formula  space group  system  functional  electronic density of states near the Fermi level (within about 0.2 eV) [states/eV per atom]  spin polarization around the Fermi energy [%]  highest spin magnetic moment among all atomic sites [Bohr magnetons]
RhCo  #12  (001)-oriented surface, 12.9 Å film  DFT (PBEsol)  1.586  -10.06  1.859